m-HfO₂, sulfur–barium defect pair (S_O–Ba_Hf), charge -1, spin 1/2, on the O site with 3 Hf at a mean 2.08 Å, about C1 symmetry, nucleus: Hf with 6 O at 2.00 to 2.22 Å and 1 S at 2.51 Å, 2.51 Å from the atom with the most spin
functional: r²SCAN on HSE06 geometries
remark: this charge is never the stable one; the isotropic part lacks core polarization
isotropic component of the ¹⁷⁷Hf hyperfine tensor: -12.1 MHz
axial part (A∥ − A_iso)/2 of the ¹⁷⁷Hf hyperfine tensor: 0.81 MHz

HfO₄Zr (Pc), magnesium–carbon defect pair (Mg_Hf–C_O), polar orthorhombic phase, Hf and Zr in alternate (001) planes, charge +1, spin 1/2, on the O site with 2 Hf and 1 Zr at a mean 2.11 Å, about C1 symmetry, nucleus: Hf with 6 O at 2.10 to 2.27 Å and 1 C at 2.26 Å, 2.26 Å from the atom with the most spin
functional: PBEsol on HSE06 geometries
remark: this charge is never the stable one; the isotropic part lacks core polarization
isotropic component of the ¹⁷⁷Hf hyperfine tensor: -5.26 MHz
axial part (A∥ − A_iso)/2 of the ¹⁷⁷Hf hyperfine tensor: 4.23 MHz